Simulation summary

HfZrMoIr (#216) was studied in PBEsol+DMFT, where its maximum dynamically screened moment of a d shell in the paramagnetic state equals 0.203 Bohr magnetons, its maximum equal-time d-shell moment equals 1.689 Bohr magnetons and its quasiparticle mass enhancement equals 1.095.

Co3Pd (I4/mmm) was studied in PBEsol+DMFT, where its maximum dynamically screened moment of a d shell in the paramagnetic state equals 1.399 Bohr magnetons and its maximum equal-time d-shell moment equals 1.811 Bohr magnetons.

RhPtNi₂ (#119) was studied in PBEsol+DMFT, where its maximum dynamically screened moment of a d shell in the paramagnetic state equals 0.264 Bohr magnetons, its maximum equal-time d-shell moment equals 1.269 Bohr magnetons and its quasiparticle mass enhancement equals 1.621.

MnNi₃ (#194) was studied in PBEsol+DMFT, where its maximum dynamically screened moment of a d shell in the paramagnetic state equals 3.467 Bohr magnetons and its maximum equal-time d-shell moment equals 3.643 Bohr magnetons.

Within PBEsol+DMFT, a hafnium substitutional on zirconium in CrZrCN (#160) (14.3% Hf) (remark: not the ground state) is found to have a maximum dynamically screened moment of a d shell in the paramagnetic state of 2.602 Bohr magnetons and a maximum equal-time d-shell moment of 2.957 Bohr magnetons.

ScMnSi (#129) was studied in PBEsol+DMFT, where its maximum dynamically screened moment of a d shell in the paramagnetic state equals 2.189 Bohr magnetons and its maximum equal-time d-shell moment equals 2.762 Bohr magnetons.

Within PBEsol+DMFT, the (010) face of TiCoP (#62) (5.3 Å film) is found to have a maximum dynamically screened moment of a d shell in the paramagnetic state of 0.231 Bohr magnetons, a maximum equal-time d-shell moment of 1.609 Bohr magnetons and a quasiparticle mass enhancement of 1.329.

Within PBEsol+DMFT, V2Mo2S4Te3Se (Pm) is found to have a maximum dynamically screened moment of a d shell in the paramagnetic state of 0.653 Bohr magnetons, a maximum equal-time d-shell moment of 1.904 Bohr magnetons and a quasiparticle mass enhancement of 1.599.

The (110) face of TaTcIrAl (#216) (6.5 Å film) was studied in PBEsol+DMFT, where its maximum dynamically screened moment of a d shell in the paramagnetic state equals 0.194 Bohr magnetons, its maximum equal-time d-shell moment equals 1.697 Bohr magnetons and its quasiparticle mass enhancement equals 1.093.

Re substituting for Mn in MnZnGa2 (P4/mmm) (1 in 8) was studied in PBEsol+DMFT, where its maximum dynamically screened moment of a d shell in the paramagnetic state equals 2.723 Bohr magnetons and its maximum equal-time d-shell moment equals 3.042 Bohr magnetons.

Within PBEsol+DMFT, BaNi₂As₂O₈ (#148) is found to have a maximum dynamically screened moment of a d shell in the paramagnetic state of 1.868 Bohr magnetons and a maximum equal-time d-shell moment of 1.904 Bohr magnetons.

The (101̄0) face of Ti₆CoSe₂ (#189) (5.9 Å film) was studied in PBEsol+DMFT, where its maximum dynamically screened moment of a d shell in the paramagnetic state equals 0.468 Bohr magnetons, its maximum equal-time d-shell moment equals 1.715 Bohr magnetons and its quasiparticle mass enhancement equals 1.394.

A (001)-oriented film of Fe₂PdNi₆ (about 7 Å thick (on the ordered crystal's own axes), with Co for the outermost Ni) was studied in PBEsol+DMFT, where its maximum dynamically screened moment of a d shell in the paramagnetic state equals 2.517 Bohr magnetons and its maximum equal-time d-shell moment equals 2.744 Bohr magnetons.

Within PBEsol+DMFT, MnNi₆Ga (#123) is found to have a maximum dynamically screened moment of a d shell in the paramagnetic state of 3.260 Bohr magnetons and a maximum equal-time d-shell moment of 3.492 Bohr magnetons.

The (010) face of Co₄Pt₃Ni (#71) (7.5 Å film) was studied in PBEsol+DMFT, where its maximum dynamically screened moment of a d shell in the paramagnetic state equals 1.656 Bohr magnetons and its maximum equal-time d-shell moment equals 1.911 Bohr magnetons.

Ba substituting for Ca in CaNi2P2O8 (R-3) (1 in 4) was studied in PBEsol+DMFT, where its maximum dynamically screened moment of a d shell in the paramagnetic state equals 1.876 Bohr magnetons and its maximum equal-time d-shell moment equals 1.908 Bohr magnetons.

The (101) face of CrPt (#123) (13.0 Å film) was studied in PBEsol+DMFT (remark: not the ground state), where its maximum dynamically screened moment of a d shell in the paramagnetic state equals 3.849 Bohr magnetons and its maximum equal-time d-shell moment equals 4.024 Bohr magnetons.

Within PBEsol+DMFT, the (010) face of Ti₂TaAl₃ (#65) (5.9 Å film) is found to have a maximum dynamically screened moment of a d shell in the paramagnetic state of 0.308 Bohr magnetons, a maximum equal-time d-shell moment of 1.684 Bohr magnetons and a quasiparticle mass enhancement of 1.214.

Within PBEsol+DMFT, Nb substituting for Ag in AgAlS2 (P3m1) (1 in 9) is found to have a maximum dynamically screened moment of a d shell in the paramagnetic state of 2.909 Bohr magnetons and a maximum equal-time d-shell moment of 3.154 Bohr magnetons.

Within PBEsol+DMFT, a neutral oxygen self-interstitial in Rb₄CuSi₂O₇ (#2) (28-atom cell) is found to have a maximum dynamically screened moment of a d shell in the paramagnetic state of 0.821 Bohr magnetons and a maximum equal-time d-shell moment of 0.925 Bohr magnetons.

The (100) face of marcasite-type NiSe₂ (#58) (9.7 Å film) was studied in PBEsol+DMFT, where its maximum dynamically screened moment of a d shell in the paramagnetic state equals 0.335 Bohr magnetons, its maximum equal-time d-shell moment equals 1.090 Bohr magnetons and its quasiparticle mass enhancement equals 1.650.

InRhBr₆ (#5) was studied in PBEsol+DMFT, where its maximum dynamically screened moment of a d shell in the paramagnetic state equals 0.026 Bohr magnetons and its maximum equal-time d-shell moment equals 1.131 Bohr magnetons.

Within PBEsol+DMFT, a sheet of Na2PdCl6 (R-3) (1 layer) is found to have a maximum dynamically screened moment of a d shell in the paramagnetic state of 0.000 Bohr magnetons and a maximum equal-time d-shell moment of 1.071 Bohr magnetons.

Within PBEsol+DMFT, Mn4GeS8 (F-43m) is found to have a maximum dynamically screened moment of a d shell in the paramagnetic state of 3.533 Bohr magnetons and a maximum equal-time d-shell moment of 3.726 Bohr magnetons.

Li₂Ag₂TiS₄ (#121) was studied in PBEsol+DMFT, where its maximum dynamically screened moment of a d shell in the paramagnetic state equals 0.000 Bohr magnetons and its maximum equal-time d-shell moment equals 1.491 Bohr magnetons.

The (110) face of VAu₈ (#139) (6.2 Å film) was studied in PBEsol+DMFT (remark: not the ground state), where its maximum dynamically screened moment of a d shell in the paramagnetic state equals 3.166 Bohr magnetons and its maximum equal-time d-shell moment equals 3.361 Bohr magnetons.

Within PBEsol+DMFT, Al substituting for Ge in Ti4Co7Ge6 (Im-3m) (1 in 12) is found to have a maximum dynamically screened moment of a d shell in the paramagnetic state of 0.155 Bohr magnetons and a maximum equal-time d-shell moment of 1.611 Bohr magnetons.

Within PBEsol+DMFT, the neutral bismuth vacancy in Cu₃BiO₄ (#223) (32-atom cell) is found to have a maximum dynamically screened moment of a d shell in the paramagnetic state of 0.695 Bohr magnetons and a maximum equal-time d-shell moment of 0.887 Bohr magnetons.

Within PBEsol+DMFT, Hf12NiPd11Ga12 (P3) is found to have a maximum dynamically screened moment of a d shell in the paramagnetic state of 0.056 Bohr magnetons and a maximum equal-time d-shell moment of 1.055 Bohr magnetons.

Y3RhAl3Sn2 (P-62m) was studied in PBEsol+DMFT, where its maximum dynamically screened moment of a d shell in the paramagnetic state equals 0.022 Bohr magnetons, its maximum equal-time d-shell moment equals 1.177 Bohr magnetons and its quasiparticle mass enhancement equals 1.012.

Within PBEsol+DMFT, a gallium substitutional on indium (8-fold site) in SrFe₂In₃ (#63) (1 in 12) (remark: not the ground state) is found to have a maximum dynamically screened moment of a d shell in the paramagnetic state of 2.267 Bohr magnetons and a maximum equal-time d-shell moment of 2.562 Bohr magnetons.

Ir₃Co (#187) was studied in PBEsol+DMFT, where its maximum dynamically screened moment of a d shell in the paramagnetic state equals 0.812 Bohr magnetons, its maximum equal-time d-shell moment equals 1.684 Bohr magnetons and its quasiparticle mass enhancement equals 1.591.